Simulation summary

rigid-ion Morse (force field) gives K2NiF4-type Ca2SiO4 ((100) plane strained biaxially by -1%) an energy relative to the unstrained cell of 1.633 meV/atom and a mean in-plane stress, positive in tension of -2.402 GPa. PBEsol predicts that In3GaP3As (Cm) (+2.4% biaxial strain in the (001) plane) has an energy relative to the unstrained cell of 9.533 meV/atom and a mean in-plane stress, positive in tension of 2.520 GPa. r2SCAN+D3(BJ) gives ZrSnPtS6 (P3m1) (+1.5% shear deformation between [11-20] and [1-100]) an energy relative to the unstrained cell of 0.914 meV/atom and a shear stress of 0.913 GPa. MACE-MPA-0 (machine-learned potential) gives wolframite-type InVO4 (P2/c) (+3% biaxial strain in the (001) plane) an energy relative to the unstrained cell of 13.81 meV/atom and a mean in-plane stress, positive in tension of 6.013 GPa.